Simulation summary

Within HSE, Ir1 P1 Sb1 in P2₁/c (-3% biaxial strain parallel to (001)) is found to have a computed Eg (direct) of 1.504 eV.